Calculated properties

ordered AlP0.5As0.5 (#115), uniaxial strain ε = -1.2% along [001]
functional: PBEsol
energy relative to the unstrained cell: 0.738 meV/atom
uniaxial stress, positive in tension: -0.896 GPa